Relaxed structures from a DFT study of Be on Al's site at the threading mixed (a+c) dislocation in AlN (P63mc)

They can include metastable forms and reference structures, such as a clean host or a free molecule. Learned potentials proposed many of the starting structures, and made any amorphous part.

The defect in the dipole's cell (Al335BeN336, charge +1), relaxed in r2SCAN:
672
Lattice="18.421 -18.8895 1.8583 18.7425 18.8895 -2.6399 0 0 9.9566" pbc="T T T"
N 22.89 11.659 -1.552
N 16.705 11.741 -1.478
Al 27.489 7.252 -1.392
N 19.827 11.698 -1.433
N 15.291 14.498 -1.378
Al 25.937 9.863 -1.268
N 18.456 14.418 -1.261
N 21.546 14.378 -1.291
Al 24.438 7.214 -1.07
Al 13.501 9.935 -1.146
Al 26.074 4.587 -1.015
Al 15.116 7.2 -0.997
Al 22.875 9.876 -1.001
Al 24.456 12.526 -1.026
N 17.291 17.146 -0.983
N 20.374 17.098 -0.989
Al 18.265 7.213 -0.883
Al 21.373 7.203 -0.906
Al 16.657 9.917 -0.944
Al 19.787 9.895 -0.895
Al 15.138 12.649 -0.941
Al 16.843 4.513 -0.794
Al 19.968 4.518 -0.762
Al 23.047 4.522 -0.827
Al 18.297 12.598 -0.804
Al 21.401 12.571 -0.83
Al 34.47 0.989 -0.658
Al 27.922 2.05 -0.715
Al 31.383 1.267 -0.614
Al 18.692 1.818 -0.571
Al 21.782 1.82 -0.588
Al 24.864 1.856 -0.645
Al 16.945 15.326 -0.617
Al 20.058 15.283 -0.589
Al 23.596 -0.877 -0.365
Al 26.668 -0.799 -0.37
N 31.762 4.688 -0.301
Al 18.891 18.006 -0.29
Al 25.462 -3.566 -0.092
Al 9.436 0.453 -0.075
Al 33.323 3.73 -0.098
N 30.394 -4.287 -0.001
Al 6.542 0.778 0.048
N 7.086 4.414 -0.018
Al 28.658 -3.474 0.134
Al 3.481 0.867 0.052
Al 27.193 -6.253 0.198
Al 13.18 -3.678 0.231
N 8.834 7.099 0.307
Al 5.418 3.537 0.382
N 28.991 4.723 0.377
N 10.372 4.269 0.481
N 27.429 7.281 0.489
N 10.409 9.916 0.468
Al 30.361 -6.141 0.56
N 8.713 -4.661 0.626
Al 8.614 3.432 0.598
N 25.892 9.894 0.617
Al 11.767 -6.364 0.704
Be 30.462 4.265 0.729
Al 7.191 6.205 0.701
N 11.968 7.114 0.659
N 7.17 -7.273 0.787
N 24.417 7.216 0.817
N 13.523 9.942 0.772
N 32.628 -1.605 0.889
N 26.07 4.57 0.866
Al 29.01 6.462 0.913
N 15.131 7.19 0.916
N 22.849 9.891 0.891
N 24.405 12.567 0.862
Al 10.253 -9.005 0.976
Al 10.268 -3.869 0.99
N 13.685 4.409 0.968
Al 10.362 6.12 1.046
N 18.276 7.207 1.021
N 21.372 7.2 0.99
Al 27.466 9.036 1.05
N 16.665 9.923 0.964
N 19.78 9.905 1.005
N 15.154 12.669 0.97
Al 32.219 -3.428 1.082
N 16.866 4.493 1.114
N 19.989 4.503 1.139
N 23.064 4.507 1.066
N 18.282 12.62 1.099
N 21.367 12.598 1.066
Al 8.74 -6.407 1.198
N 5.812 -4.573 1.158
N 29.606 -0.859 1.245
N 34.489 1.015 1.24
N 28.038 1.991 1.171
Al 11.94 8.967 1.203
N 31.404 1.254 1.28
N 12.506 1.609 1.33
N 15.616 1.761 1.318
N 18.718 1.799 1.332
N 21.815 1.801 1.313
N 24.915 1.827 1.252
Al 25.984 6.364 1.327
N 20.005 15.319 1.312
N 16.901 15.354 1.289
Al 27.663 3.807 1.407
Al 13.56 6.254 1.422
Al 24.407 8.994 1.376
Al 13.522 11.773 1.367
N 7.786 -1.966 1.492
N 20.538 -0.908 1.542
N 23.622 -0.896 1.534
N 26.692 -0.826 1.526
Al 12.168 3.436 1.545
Al 15.08 9.017 1.463
Al 22.905 11.657 1.537
N 4.713 -1.835 1.595
N 11.32 -1.33 1.63
N 14.359 -0.995 1.635
N 17.45 -0.919 1.573
Al 34.255 -0.817 1.584
Al 16.721 6.312 1.601
Al 19.846 6.31 1.64
Al 22.934 6.308 1.555
Al 18.224 9.011 1.583
Al 21.333 8.991 1.555
Al 16.693 11.722 1.592
Al 19.825 11.687 1.646
N 18.837 18.048 1.608
N 22.305 -14.39 1.705
N 19.175 -14.342 1.716
Al 7.375 -3.746 1.721
N 22.355 -3.616 1.746
Al 15.331 3.58 1.721
Al 24.634 3.638 1.663
Al 15.263 14.447 1.683
N 19.253 -3.614 1.76
N 25.49 -3.585 1.818
Al 31.317 -0.559 1.772
N 9.411 0.485 1.789
Al 18.462 3.612 1.782
Al 21.564 3.611 1.765
N 33.381 3.751 1.756
Al 18.436 14.389 1.813
Al 21.533 14.357 1.792
Al 18.821 -17.979 1.931
N 16.094 -14.275 1.871
N 20.92 -11.689 1.868
N 24.073 -11.738 1.931
N 22.548 -9.02 1.938
N 20.943 -6.317 1.881
N 24.071 -6.319 1.926
N 16.181 -3.633 1.865
N 6.55 0.818 1.937
Al 26.541 1.018 1.895
N 17.818 -11.648 1.962
N 19.426 -8.993 1.956
N 17.846 -6.308 1.961
Al 4.383 -3.644 1.971
N 28.662 -3.498 2.036
Al 14.134 0.834 2.012
N 3.498 0.896 1.95
Al 17.208 0.897 1.996
Al 20.298 0.906 1.984
Al 23.401 0.923 1.954
Al 29.79 1.985 2.024
Al 33.041 1.964 2.004
N 16.338 -8.978 2.124
N 25.694 -9.03 2.064
N 27.219 -6.268 2.109
N 13.155 -3.755 2.099
Al 17.271 17.111 2.088
Al 20.35 17.07 2.087
Al 20.71 -15.297 2.203
N 14.749 -11.603 2.228
N 14.782 -6.336 2.181
Al 19.027 -1.802 2.215
Al 22.112 -1.798 2.196
Al 25.2 -1.753 2.211
Al 28.236 -1.683 2.243
Al 11.172 0.523 2.175
Al 17.624 -15.255 2.279
Al 15.954 -1.823 2.285
Al 9.483 -1.487 2.33
Al 6.334 -1.018 2.271
Al 3.23 -0.926 2.323
N 5.441 3.573 2.289
N 30.397 3.734 2.301
Al 19.36 -12.582 2.442
Al 22.464 -12.619 2.42
N 13.268 -8.959 2.442
Al 20.821 -4.506 2.384
Al 23.94 -4.496 2.413
Al 12.902 -1.965 2.393
Al 20.979 -9.904 2.51
Al 19.406 -7.199 2.525
Al 22.509 -7.212 2.5
N 30.41 -6.139 2.482
Al 17.746 -4.505 2.455
N 8.626 3.436 2.488
Al 16.297 -12.535 2.624
Al 17.895 -9.879 2.611
Al 24.102 -9.933 2.559
Al 25.646 -7.203 2.611
N 11.715 -6.334 2.584
Al 27.103 -4.435 2.568
Al 8.185 1.592 2.645
Al 5.101 1.742 2.648
Al 2.017 1.8 2.647
N 7.22 6.226 2.611
N 11.713 -11.558 2.664
Al 16.345 -7.2 2.689
Al 14.722 -4.546 2.651
Al 31.954 4.576 2.706
Al 27.246 -9.951 2.757
N 10.141 -3.654 2.762
N 28.976 6.368 2.798
Al 14.835 -9.848 2.87
N 10.2 -8.978 2.858
Al 28.801 -7.128 2.875
N 27.428 8.986 2.933
Al 13.271 -12.465 3.016
Al 13.298 -7.194 3.006
N 32.167 -3.438 2.968
Al 7.093 4.374 3.045
N 10.419 6.125 2.969
N 8.683 -6.353 3.078
Al 11.702 -4.544 3.098
Al 30.443 -4.317 3.085
N 11.975 8.96 3.12
N 25.943 6.318 3.213
Al 11.788 -9.822 3.264
N 27.586 3.707 3.304
N 13.588 6.242 3.333
N 24.374 8.97 3.265
N 13.545 11.79 3.284
Al 10.26 -7.23 3.448
N 12.147 3.449 3.437
Al 8.806 7.085 3.367
N 15.097 9.018 3.374
N 22.889 11.66 3.427
N 34.202 -0.777 3.479
Al 29.172 4.636 3.463
N 16.717 6.299 3.507
N 19.824 6.294 3.541
N 22.9 6.282 3.45
N 18.222 9.012 3.486
N 21.315 8.984 3.452
Al 10.381 9.906 3.53
N 16.703 11.746 3.501
N 19.826 11.7 3.545
N 7.274 -3.66 3.587
N 31.264 -0.569 3.638
N 15.309 3.561 3.628
N 24.585 3.598 3.556
Al 10.423 4.296 3.568
Al 27.498 7.245 3.587
N 15.286 14.514 3.602
Al 8.83 -4.615 3.744
N 18.431 3.587 3.686
N 21.523 3.58 3.664
Al 11.95 7.122 3.719
Al 25.938 9.862 3.712
N 18.453 14.424 3.719
N 21.545 14.38 3.687
N 18.838 -17.951 3.832
N 26.458 0.965 3.797
N 29.583 1.387 3.803
Al 13.501 9.937 3.833
Al 7.214 -7.245 3.887
N 4.313 -3.597 3.863
N 14.107 0.8 3.908
N 17.173 0.864 3.896
N 20.256 0.873 3.886
N 23.349 0.884 3.856
N 33.024 2.02 3.885
Al 24.441 7.215 3.909
Al 32.627 -1.686 3.963
Al 13.662 4.451 4.029
Al 26.092 4.594 3.961
Al 15.116 7.201 3.982
Al 16.656 9.92 4.035
Al 22.874 9.877 3.978
Al 24.456 12.526 3.953
Al 15.136 12.656 4.038
N 20.37 17.101 3.989
N 17.281 17.162 3.994
N 20.732 -15.271 4.105
N 18.988 -1.835 4.115
N 22.078 -1.831 4.097
N 25.174 -1.793 4.114
N 28.246 -1.674 4.115
N 11.153 0.555 4.051
Al 23.053 4.523 4.149
Al 18.265 7.213 4.096
Al 21.373 7.204 4.072
Al 19.787 9.897 4.084
Al 21.401 12.573 4.148
N 17.651 -15.232 4.173
N 15.913 -1.862 4.181
N 9.425 -1.381 4.233
N 6.273 -0.963 4.174
N 3.171 -0.879 4.224
Al 27.902 2.046 4.231
Al 16.844 4.513 4.184
Al 19.97 4.518 4.216
Al 18.296 12.602 4.175
N 19.361 -12.563 4.339
N 22.478 -12.595 4.323
Al 5.825 -4.592 4.256
N 17.704 -4.534 4.349
N 20.794 -4.528 4.284
N 23.93 -4.516 4.32
N 12.882 -2.021 4.272
Al 34.488 0.966 4.318
Al 31.437 1.194 4.283
Al 24.862 1.856 4.323
N 20.975 -9.895 4.41
N 19.383 -7.208 4.421
N 22.503 -7.217 4.404
Al 29.562 -0.475 4.44
Al 12.506 1.674 4.401
Al 15.598 1.791 4.392
Al 18.691 1.818 4.407
Al 21.781 1.82 4.389
Al 16.944 15.336 4.364
Al 20.058 15.285 4.39
N 16.287 -12.52 4.51
N 17.874 -9.874 4.504
N 24.115 -9.925 4.467
N 25.661 -7.208 4.524
N 14.66 -4.584 4.536
N 27.119 -4.448 4.481
N 8.134 1.655 4.537
N 1.968 1.841 4.547
N 5.057 1.789 4.548
Al 17.36 -17.043 4.555
N 16.302 -7.217 4.578
Al 7.733 -2.038 4.591
Al 20.512 -0.89 4.62
Al 23.592 -0.876 4.614
Al 26.651 -0.787 4.614
N 31.829 4.611 4.592
N 27.275 -9.956 4.674
Al 4.683 -1.866 4.672
Al 11.29 -1.21 4.725
Al 14.343 -0.953 4.712
Al 17.43 -0.895 4.651
Al 18.89 18.01 4.691
Al 19.232 -14.374 4.796
Al 22.334 -14.418 4.778
N 14.795 -9.866 4.757
N 28.835 -7.136 4.794
Al 19.237 -3.598 4.838
Al 22.331 -3.6 4.819
Al 33.406 3.699 4.833
N 13.239 -12.513 4.894
Al 20.939 -11.7 4.945
N 13.24 -7.23 4.89
Al 25.458 -3.564 4.887
Al 9.437 0.454 4.903
Al 16.202 -14.318 4.953
Al 17.86 -11.662 5.046
Al 24.07 -11.75 5
Al 19.438 -8.991 5.037
Al 22.542 -9.018 5.011
Al 17.85 -6.296 5.045
Al 20.934 -6.305 4.958
Al 24.051 -6.307 4.998
N 11.618 -4.628 4.967
N 30.394 -4.285 4.975
Al 16.178 -3.607 4.95
Al 6.542 0.778 5.026
Al 3.482 0.867 5.03
N 7.088 4.414 4.961
N 11.742 -9.869 5.145
Al 25.675 -9.031 5.132
Al 28.651 -3.484 5.106
Al 16.367 -8.979 5.213
Al 27.191 -6.254 5.18
Al 13.18 -3.68 5.21
Al 14.814 -11.637 5.323
N 10.203 -7.272 5.328
Al 14.802 -6.317 5.277
N 8.835 7.1 5.285
Al 5.421 3.537 5.361
N 29.086 4.549 5.375
N 10.409 9.918 5.446
Al 13.314 -8.976 5.539
Al 30.361 -6.139 5.539
N 10.373 4.269 5.46
N 27.469 7.225 5.464
N 8.713 -4.661 5.605
Al 8.615 3.432 5.577
N 11.968 7.115 5.637
N 25.907 9.874 5.595
Al 11.767 -6.365 5.684
Al 30.664 3.582 5.659
Al 7.192 6.206 5.679
N 13.523 9.944 5.75
Al 11.801 -11.608 5.767
N 7.169 -7.272 5.768
N 26.097 4.552 5.843
N 24.432 7.206 5.796
N 24.411 12.559 5.84
N 32.62 -1.572 5.874
N 13.685 4.409 5.946
Al 29.051 6.366 5.877
N 15.132 7.19 5.894
N 16.666 9.924 5.942
N 22.855 9.887 5.87
N 15.153 12.674 5.947
Al 10.258 -9.01 5.957
Al 10.268 -3.87 5.972
N 23.068 4.506 6.042
Al 10.363 6.121 6.024
N 18.277 7.207 5.999
N 21.376 7.199 5.968
Al 27.483 8.998 6.02
N 19.782 9.905 5.983
N 21.37 12.597 6.044
N 5.811 -4.572 6.137
Al 32.215 -3.416 6.071
N 27.934 1.942 6.112
N 16.866 4.493 6.093
N 19.99 4.504 6.117
N 18.282 12.622 6.078
Al 8.741 -6.408 6.178
N 34.45 1.044 6.231
N 31.332 1.557 6.156
N 24.887 1.824 6.226
Al 11.94 8.968 6.182
N 29.562 -0.537 6.319
N 12.505 1.609 6.309
N 15.615 1.76 6.296
N 18.715 1.799 6.31
N 21.807 1.801 6.291
Al 25.999 6.345 6.307
Al 13.522 11.776 6.345
N 20.007 15.321 6.291
N 16.901 15.362 6.268
Al 27.656 3.734 6.424
Al 13.561 6.255 6.4
Al 15.08 9.018 6.441
Al 24.414 8.986 6.353
N 17.31 -17.004 6.456
N 7.785 -1.965 6.471
N 20.536 -0.909 6.521
N 23.619 -0.898 6.515
N 26.673 -0.829 6.508
Al 12.168 3.436 6.523
Al 22.939 6.307 6.533
Al 21.335 8.99 6.533
Al 22.908 11.654 6.515
N 4.711 -1.834 6.573
N 11.318 -1.332 6.609
N 14.357 -0.997 6.614
N 17.448 -0.92 6.552
Al 34.254 -0.798 6.579
Al 24.635 3.636 6.64
Al 16.721 6.312 6.579
Al 19.847 6.311 6.618
Al 18.225 9.011 6.561
Al 16.693 11.724 6.57
Al 19.826 11.687 6.624
N 18.841 18.052 6.588
N 22.31 -14.389 6.683
N 19.19 -14.343 6.694
Al 7.375 -3.746 6.699
N 19.252 -3.616 6.738
N 22.355 -3.618 6.724
Al 31.317 -0.531 6.723
Al 15.331 3.58 6.7
Al 21.564 3.612 6.742
N 33.328 3.812 6.727
Al 15.263 14.453 6.664
N 16.141 -14.277 6.84
N 20.923 -11.688 6.846
N 16.179 -3.635 6.844
N 25.488 -3.59 6.795
N 9.411 0.485 6.767
Al 18.462 3.612 6.76
Al 18.436 14.391 6.792
Al 21.534 14.357 6.77
Al 18.827 -17.984 6.908
N 24.074 -11.737 6.909
N 17.824 -11.648 6.939
N 19.426 -8.993 6.934
N 22.548 -9.02 6.916
N 17.844 -6.311 6.939
N 20.943 -6.318 6.859
N 24.071 -6.32 6.904
Al 4.382 -3.643 6.95
N 6.549 0.819 6.916
N 3.495 0.897 6.929
Al 23.383 0.92 6.936
Al 26.469 1 6.895
Al 29.507 1.297 6.886
N 25.695 -9.028 7.043
N 28.666 -3.476 6.997
Al 14.133 0.833 6.99
Al 17.206 0.897 6.974
Al 20.293 0.906 6.963
Al 33.021 2.031 7.014
N 16.336 -8.985 7.102
N 27.221 -6.261 7.089
N 13.154 -3.758 7.077
Al 17.277 17.118 7.072
Al 20.352 17.072 7.066
Al 20.719 -15.298 7.182
N 14.749 -11.628 7.209
N 14.779 -6.341 7.16
Al 19.025 -1.803 7.193
Al 22.11 -1.801 7.175
Al 25.197 -1.765 7.195
Al 28.278 -1.648 7.164
Al 11.172 0.523 7.154
Al 17.651 -15.263 7.258
Al 15.953 -1.824 7.263
Al 9.482 -1.484 7.308
Al 6.333 -1.017 7.25
Al 3.229 -0.925 7.302
N 5.439 3.573 7.268
Al 19.365 -12.582 7.419
Al 22.467 -12.618 7.399
N 13.265 -8.975 7.421
Al 17.745 -4.507 7.433
Al 20.821 -4.508 7.362
Al 23.941 -4.499 7.391
Al 12.901 -1.967 7.372
N 30.345 3.836 7.426
Al 20.98 -9.903 7.488
Al 24.103 -9.932 7.537
Al 19.406 -7.2 7.503
Al 22.509 -7.213 7.478
N 30.41 -6.134 7.461
Al 27.117 -4.419 7.543
N 8.626 3.436 7.467
Al 16.31 -12.539 7.603
N 11.73 -11.61 7.642
Al 17.896 -9.88 7.589
Al 25.649 -7.199 7.589
N 11.716 -6.342 7.562
Al 14.721 -4.55 7.63
Al 8.185 1.593 7.624
Al 5.099 1.743 7.627
Al 2.013 1.801 7.627
N 7.22 6.226 7.589
Al 27.246 -9.95 7.736
Al 16.344 -7.205 7.667
N 10.142 -3.661 7.743
Al 14.833 -9.864 7.846
N 10.21 -8.999 7.835
Al 31.946 4.698 7.789
N 28.963 6.368 7.754
Al 28.801 -7.125 7.853
N 10.419 6.125 7.947
N 27.427 8.985 7.905
Al 13.279 -12.533 7.979
Al 13.297 -7.207 7.984
N 32.164 -3.422 7.95
Al 7.091 4.374 8.023
N 8.688 -6.363 8.055
Al 11.703 -4.551 8.077
Al 30.44 -4.311 8.065
N 11.974 8.959 8.098
Al 11.792 -9.859 8.239
N 25.941 6.313 8.193
N 24.374 8.969 8.242
N 27.546 3.674 8.285
N 13.588 6.241 8.311
Al 8.806 7.085 8.346
N 13.545 11.787 8.261
Al 10.263 -7.246 8.425
N 12.146 3.449 8.415
N 22.899 6.28 8.427
N 15.097 9.017 8.352
N 21.316 8.983 8.43
N 34.217 -0.759 8.466
N 24.571 3.593 8.533
Al 10.423 4.296 8.547
Al 29.069 4.672 8.521
N 16.717 6.299 8.485
N 19.824 6.293 8.518
N 18.223 9.01 8.464
Al 10.381 9.906 8.508
N 7.276 -3.664 8.565
N 31.32 -0.494 8.57
N 15.309 3.561 8.606
N 21.519 3.579 8.642
Al 8.831 -4.623 8.721
N 18.43 3.587 8.664
Al 11.95 7.121 8.697
N 18.827 -17.946 8.811
N 4.315 -3.6 8.841
N 23.35 0.883 8.838
N 26.464 0.963 8.802
N 29.546 1.336 8.763
Al 7.22 -7.259 8.862
Al 32.635 -1.654 8.945
N 14.107 0.8 8.886
N 17.174 0.865 8.874
N 20.257 0.873 8.865
N 32.982 2.066 8.892
N 11.153 0.555 9.029
Al 13.662 4.45 9.007
N 20.726 -15.269 9.085
N 18.989 -1.835 9.093
N 22.08 -1.832 9.076
N 25.18 -1.797 9.097
N 28.258 -1.69 9.059
N 17.632 -15.225 9.156
Al 5.827 -4.597 9.233
N 15.914 -1.861 9.159
N 9.425 -1.382 9.211
N 6.275 -0.965 9.152
N 3.173 -0.879 9.202
N 19.36 -12.562 9.317
N 22.477 -12.595 9.302
N 17.706 -4.532 9.327
N 20.795 -4.528 9.263
N 23.932 -4.517 9.299
N 12.883 -2.02 9.251
N 20.975 -9.895 9.388
N 24.115 -9.925 9.445
N 19.384 -7.207 9.4
N 22.503 -7.217 9.383
Al 29.592 -0.494 9.357
Al 12.505 1.674 9.379
Al 15.598 1.791 9.37
Al 17.351 -17.036 9.539
N 16.288 -12.51 9.491
N 17.876 -9.871 9.482
N 25.662 -7.207 9.502
N 14.661 -4.582 9.514
N 27.126 -4.444 9.461
N 8.134 1.655 9.515
N 1.965 1.842 9.525
N 5.056 1.788 9.526
N 16.304 -7.212 9.556
Al 7.735 -2.041 9.569
Al 17.431 -0.895 9.629
Al 20.513 -0.89 9.598
N 27.275 -9.956 9.652
N 14.799 -9.85 9.731
Al 4.685 -1.868 9.651
Al 11.29 -1.21 9.703
Al 14.344 -0.952 9.689
Al 19.223 -14.372 9.777
Al 22.331 -14.418 9.757
N 28.835 -7.137 9.772
Al 19.238 -3.597 9.817
Al 22.332 -3.6 9.798
Al 16.18 -14.303 9.942
N 13.239 -12.464 9.863
Al 20.938 -11.7 9.924
N 13.24 -7.226 9.868
Al 20.935 -6.305 9.936
N 11.62 -4.627 9.946
Al 16.179 -3.606 9.928
Al 24.07 -11.75 9.978
Al 17.862 -11.658 10.027
Al 19.439 -8.989 10.016
Al 22.543 -9.018 9.99
Al 17.852 -6.293 10.023
Al 24.051 -6.308 9.977
N 11.739 -9.86 10.119
Al 25.675 -9.031 10.109
Al 16.37 -8.971 10.19
Al 14.819 -11.61 10.298
N 10.203 -7.27 10.304
Al 14.802 -6.314 10.253
Al 13.312 -8.97 10.514
Al 11.779 -11.593 10.744
N 17.301 -16.996 11.433
